reaction Ti(N(CH3)2)* → Ti(CH3NCH2)* + H* on Si/Ti-terminated Ti5Si3(0001) | optB88-vdW//rev-vdW-DF2 (remark: this method puts whole depositions too far uphill; the program warned about an electronic state) | reaction energy with each species adsorbed separately: -1.55 eV
non-crystalline LaAlO$_3$, reaction La-O + H2O → La-OH + H-O of one molecule with one La-O bond, for a single typical 2.48 Å bond, target La 8-fold coordinated by O, leaving O 4-fold by La at 94°, 98° and 147° to the bond | transition-state theory on r2SCAN+rVV10 (remark: not checked against measurements; a learned potential made the glass; other bonds change too; the search is unsure in glasses with a metal; the attacked bond doesn't fully break; no tunnelling or back reaction) | common logarithm of the rate constant in s⁻¹ at T = 400 °C, given a molecule neighboring the bond: 12.1 | log₁₀ k$_{eff}$ (effective rate per bond in s⁻¹, equilibrium with 1 bar gas, 400 °C): 5.1 | common logarithm of the rate constant in s⁻¹ at T = 900 °C, given a molecule neighboring the bond: 12.5 | log₁₀ k$_{eff}$ (effective rate per bond in s⁻¹, equilibrium with 1 bar gas, 900 °C): 5.0
V_Ir at the fcc Ir(331) surface, ideal bulk-truncated surface | RPBE + transition-state theory with r2SCAN vibrations (remark: the same calculation in r2SCAN missed its lab check on pure metals' adatoms) | log10[D$_d$ (cm²/s)] across [$\bar{1}$10] at T = 300 °C: -18.1 | log10 of the surface diffusivity δD_s perpendicular to [$\bar{1}$10] in cm³/s at 100 °C: -45.0 | log10 of the surface diffusivity δD_s perpendicular to [$\bar{1}$10] in cm³/s at 300 °C: -32.2 | log10 of the surface diffusivity δD_s perpendicular to [$\bar{1}$10] in cm³/s at 400 °C: -28.6
WBr3 + Cl⁺ + 2e⁻ channel in the electron ionization of gas-phase WClBr3 | r2SCAN-D4//ωB97X-D3(BJ) (remark: not checked against measurements) | thermochemical threshold at 0 K: 17.11 eV
2-atom Al nanocluster on Ru(0001) with O occupying 25% of the hcp hollows in a (2×2) superstructure, most stable horizontal arrangement | r2SCAN+rVV10 (remark: the slab's magnetism may be an artefact) | minimum Al–Al distance within the cluster: 2.61 Å | shortest interatomic distance to O in the surface: 1.83 Å | net Bader charge of the cluster: 2.24 e | Hirshfeld-partitioned net spin moment on the supported cluster: 0.0 Bohr magnetons | binding energy of the cluster to the surface, relative to the free cluster in the same frozen geometry (positive if bound): 6.56 eV
amorphous InGaZnO$_4$ (a-InGaZnO$_4$), O atom (bonded to 2 In and 1 Ga; 3.80 Å from the defect) at an O vacancy holding two H (charge +2; as one H on metal and a hydroxyl; the missing O was bonded to 3 In and 1 Zn; nearest metals In at 1.8 Å, Zn at 2.0 Å, In at 2.4 Å, In at 2.6 Å and Ga at 3.5 Å) | r2SCAN meta-GGA (remark: such values missed their lab check; a learned potential made the glass; includes a lasting rearrangement of the glass) | electric quadrupole coupling constant C_Q of the O-17 nucleus: 4.80 MHz | quadrupolar asymmetry: 0.47
gas-phase dissociation Mo(iPrCp)2H2⁻ → Mo(iPrCp)H2⁻ + iPrCp | ωB97M-V//ωB97X-D3(BJ) (remark: not checked against measurements; the double hybrid and the other functionals disagree; a ground state's spin is unsure; the ion is at best metastable) | E$_{diss}$ at 0 K: 3.44 eV
rutile MgF2 in P42/mnm, Sc on Mg's site | HSE06 hybrid DFT (remark: less sure for a partly filled d or f shell; the host's gap may be too narrow; this method missed its lab check) | transition level ε(+1/0) measured from the VBM: 7.72 eV | transition level ε(+1/0) measured down from the CBM: 1.75 eV
NH2 adsorbed on Si-terminated HfSi(210) (axes b < c < a) | RPBE//rev-vdW-DF2 (remark: the same calculation in rev-vdW-DF2 missed its lab check) | energy of formation from NH$_3$(g) and H$_2$(g): -0.30 eV
NiSi(010) (clean surface, Pnma indexing, b = shortest axis), P atom (in PH2; bonded to 2 H, and to 2 Si of the surface) of reacted PH3 (split into PH2 (on Si) and H (on Si)), at a coverage of 0.89/nm² | r2SCAN ΔSCF on r2SCAN+rVV10 geometries (remark: not checked against measurements; the thin slab distorts; the surface is metastable, as it has a lower form; other products may be lower) | P 2p3/2 chemical shift from phosphorus bonded to 3 H in the free PH$_3$ molecule, vacuum-referenced by adding the adsorbate-free surface's work function: -2.00 eV | initial-state component of the P 2p3/2 XPS chemical shift with respect to P coordinated by 3 H in gaseous PH$_3$, after addition of the adsorbate-free substrate's work function: 1.77 eV | screening contribution to the P 2p3/2 binding energy shift with respect to P bound to 3 H in gaseous PH$_3$, with the work function of the adsorbate-free surface added: -3.77 eV
Pt(111) (clean surface), MoO2Cl2 adsorbed on a full inhibitor layer of aniline (bound by aniline → aniline*; 1.8 per nm²), surface cell area 1.67 nm² | r2SCAN+rVV10 (remark: not checked against measurements) | adsorption energy of the intact molecule, negative when bound: -1.49 eV
antipolar o-ZrO$_2$ (201) film (Pbca, freestanding, 7 cation layers thick), indices based on a 10.1 × 5.3 × 5.1 Å unit cell, bare surfaces | one-shot HSE06 on r2SCAN+rVV10 orbitals and geometries (remark: not checked against measurements; the k-mesh can miss a band edge) | average bulk-based EA of the two surfaces: 1.53 eV
amorphous In-Ga-Zn oxide (In:Ga:Zn = 2:1:2), O atom (bonded to 2 In and 2 Zn; to 3 In and 1 Zn without the defect; 2.55 Å from the defect) at interstitial H (charge -1; as H on metal; nearest metals In at 1.8 Å, Zn at 1.8 Å, In at 3.0 Å, Zn at 3.1 Å and Zn at 3.2 Å) | LAK on r2SCAN geometries (remark: such values missed their lab check; a learned potential made the glass; usually not the lowest form at this charge) | electric quadrupole coupling constant C_Q of the O-17 nucleus: -4.02 MHz
conversion of adsorbed CH$_2$CHCH$_2$ and adsorbed oxygen into adsorbed CH$_2$CHCH and adsorbed OH on Rh(211) | rev-vdW-DF2 (remark: not checked against measurements) | reaction energy with each species adsorbed separately: 0.15 eV
gas-phase reaction GaMe2(NH2) → GaMe2 + NH2 | a collision-limit estimate on ωB97M-V//PBE0-D3(BJ) (remark: not checked against measurements) | upper-bound log10 k(p→∞) at 200 °C, with k in s⁻¹: -24.9 | upper-bound log10 k(p→∞) at 300 °C, with k in s⁻¹: -17.4 | upper-bound log10 k(p→∞) at 400 °C, with k in s⁻¹: -12.2
zinc-blende Si$_{0.5}$Ge$_{0.5}$ in F$\bar{4}$3m, Sb dopant on a Si site, ordered phase of the alloy, minimum-energy defect configuration at each q | HSE06 hybrid DFT (remark: not checked against measurements) | hydrostatic strain-induced shift in formation energy for charge state q = +1 at ΔV/V = -1.5%, with E$_F$ at the valence band maximum: 109 meV | hydrostatic strain-induced shift in formation energy for charge state q = +1 at ΔV/V = +1.5%, with E$_F$ at the valence band maximum: -105 meV | ΔE$_{form}$ (-2% biaxial strain, (001) plane, q = +1, E$_F$ at VBM): 286 meV | ΔE$_{form}$ (+2% biaxial strain, (001) plane, q = +1, E$_F$ at VBM): -9 meV | change in defect formation energy at -1% strain under uniaxial stress along [110], charge state +1, Fermi level at the VBM: 116 meV | change in defect formation energy at +1% strain under uniaxial stress along [110], charge state +1, Fermi level at the VBM: -3 meV
gas-phase dissociative ionization e⁻ + SnMe(OMe)2 → Sn(OMe)2 + CH3⁺ + 2 e⁻ | B2GP-PLYP-D3(BJ)//ωB97X-D3(BJ) (remark: not checked against measurements) | thermochemical threshold at 0 K: 10.43 eV
SiH3OCH(CH2N(CH3)2)(CH3) adsorbed on Si-terminated NiSi2(111) | r2SCAN+rVV10//rev-vdW-DF2 (remark: the same calculation in rev-vdW-DF2 missed its lab check; some starts fell apart, so it may be short-lived) | chemisorption or physisorption energy (negative if bound): -1.00 eV | E$_f$ vs. CH$_4$(g), NH$_3$(g), H$_2$O(g), SiH$_4$(g) and H$_2$(g): 3.37 eV
gaseous GaH3(CO), name: carbonyltrihydridogallium | ωB97M-V without VV10//ωB97X-D3(BJ) (remark: not checked against measurements) | isotropic static electronic polarizability: 7.18 Å^3
baddeleyite-type hafnium oxide, Re dopant on a Hf site, μ$_{tot}$(q = -3) = 0 μB, μ$_{tot}$(q = -4) = 1 μB, q = -3 in a metastable atomic configuration | HISS (remark: one charge is never the lowest (negative U); a lower electronic state was found; the host also self-traps holes; such values missed their lab check) | full width at half maximum of the emission band at 0 K for hole capture at charge -4: 0.51 eV
Mn_Ru substitutional defect at the coincidence-site interface of RuAl(110) and TiN(111) with N termination of TiN, Γ = 1/1.64 atoms/nm², 13:21 interface supercell, twisted by 11.3°, TiN lattice strained 1.7% and -1.2% | GGA-PBEsol (remark: the same calculation in r2SCAN missed its lab check; an idealized interface, with no sites tried inside the TiN) | Rice-Wang strengthening energy per solute atom (positive = strengthening, negative = embrittling), solute remaining on the RuAl surface: 0.36 eV
HfZrO4 in Pc, vacancy of O next to a vacancy of Zr, polar orthorhombic phase, Hf and Zr in alternate (001) planes, charge -3, spin 1/2, on the O site with 1 Hf and 2 Zr at a mean 2.11 Å, about C1 symmetry, nucleus: O with 1 Zr at 1.92 Å and 1 Hf at 2.00 Å, 4.85 Å from the atom with the most spin | r2SCAN on HSE06 geometries (remark: in a test radical the isotropic part was over 25% off the all-electron value) | isotropic hyperfine parameter a for ¹⁷O: -10.8 MHz | ¹⁷O anisotropic HFCC A$_{aniso}$ (A∥ = A$_{iso}$ + 2A_aniso): -1.57 MHz
hexagonal La2O3 in P-3m1, B on O's site, on the 1a site with 6 La + 6 O neighbours at a mean 2.94 Å | r2SCAN with HSE06 band edges (remark: a further charge may be stable) | most positive stable charge state: 5 e | lowest stable charge state: -3 e
polar orthorhombic HfO$_2$ (space group 29) with cation-site Cd at 3.12% and compensating O vacancies on 1.56% of the O sublattice, stress-free, one SQS (Hf$_{31}$CdO$_{63}$), homogeneous switching, polar layers become spacers and spacers become polar | GGA-PBEsol (remark: the same calculation in r2SCAN+rVV10 missed its lab check; another path to the same state is lower; real films switch at far lower fields) | homogeneous-switching coercive field from the path's steepest slope, forward: 17.6 MV/cm | intrinsic coercive field from the maximum slope of the switching path, backward: 15.6 MV/cm